Computed values

PBEsol predicts that Sc2InGaO6 (P-6m2) has a softest optical mode frequency at q = 0 (negative if unstable) of -135.0 cm-1.